Calculated properties

Calculations on Ag₃Cu₃Sn₂ (P6̄m2) (uniaxial strain ε = +2.4% along [11̄00]) with r²SCAN yield an average transverse strain of -0.749 %. With PBEsol, we obtain for La₂Ru₆InSi₃ (Pmm2) (uniaxial strain ε = +3% along [001]) an average transverse strain of -0.999 %. With LDA, we obtain for TiSiO₄ (P6̄m2) (uniaxial strain ε = +1% along [11̄00]) an average transverse strain of -0.398 %. Calculations on WMoAl₁₀ (P312) (uniaxial strain ε = +1.5% along [11̄00]) with r²SCAN yield an average transverse strain of -0.274 %. With PBEsol, we obtain for In₆P₃As₂Sb (P4̄m2) (uniaxial strain ε = -2.4% along [110]) an average transverse strain of 0.887 %. Calculations on WMoS₄ (R3m) (uniaxial strain ε = +2% along [112̄0]) with PBE+D3(BJ) yield an average transverse strain of -0.430 %. With PBEsol, we obtain for FeCoNi (P3m1) (uniaxial strain ε = -1.5% along [0001]) an average transverse strain of 0.388 %. Calculations on Y₂InN₃ (P3̄m1) (uniaxial strain ε = +2% along [0001]) with LDA yield an average transverse strain of -0.420 %. Calculations on Cd₆Se₅Te (R3) (uniaxial strain ε = +1% along [0001]) with LDA yield an average transverse strain of -0.320 %. Calculations on hexagonal WO₃ (P6/mmm) (uniaxial strain ε = +1% along [11̄00]) with PBEsol yield an average transverse strain of -0.132 %. Calculations on TaNbC (P3m1) (uniaxial strain ε = +3% along [0001]) with PBE yield an average transverse strain of -0.610 %. Calculations on Mo2SSe3 (P3m1) (+3.6% uniaxial strain along [0001]) with PBE+D3(BJ) yield an average transverse strain of -0.141 %. Calculations on Ru₂Ni₂CuAl₅ (P2/m) (uniaxial strain ε = +2.4% along [001]) with PBEsol (remark: doubtful) yield an average transverse strain of -0.687 %. Calculations on In5GaP6 (P-4m2) (-1% uniaxial strain along [001]) with PBEsol yield an average transverse strain of 0.366 %. Calculations on NbWAl₁₀ (R3̄) (uniaxial strain ε = +1% along [0001]) with r²SCAN yield an average transverse strain of -0.247 %. Calculations on BaSrHf2O6 (P4/mmm) (+2.4% uniaxial strain along [001]) with PBEsol yield an average transverse strain of -0.420 %. With PBE, we obtain for EuNi₂Ge₂ (I4/mmm) (uniaxial strain ε = -1% along [110]) an average transverse strain of 0.346 %. Calculations on NiAs-type MoN (P6₃/mmc) (uniaxial strain ε = +2.4% along [0001]) with PBE yield an average transverse strain of -0.666 %. With PBEsol, we obtain for LaPt₂Si (R3̄m) (uniaxial strain ε = +1% along [112̄0]) an average transverse strain of -0.355 %. With PBEsol, we obtain for Ga₆AlAs₇ (R3m) (uniaxial strain ε = -3% along [11̄00]) an average transverse strain of 0.747 %. With PBE, we obtain for LiAg₂ (P6̄2m) (uniaxial strain ε = -2.4% along [11̄00]) an average transverse strain of 0.766 %. Calculations on TaIrAl₂ (I4̄m2) (uniaxial strain ε = -2.4% along [110]) with PBEsol yield an average transverse strain of 0.649 %. With PBEsol, we obtain for InGaO₃ (R3c) (uniaxial strain ε = -0.8% along [112̄0]) an average transverse strain of 0.279 %. With PBE, we obtain for low cristobalite (SiO₂) (uniaxial strain ε = -0.5% along [001]) an average transverse strain of -0.034 %.